Computed values

DFT (PBE) predicts that HgMg7S6Se2 (space group Cm) has a ρ of 3.060 g cm⁻³, a mean NN distance of 2.488 angstrom, a lattice parameter along the a axis of 27.51 angstrom, a cell parameter along the b axis of 4.126 angstrom, a lattice parameter c of 7.139 angstrom and a β angle of the conventional unit cell of 105.0 degrees.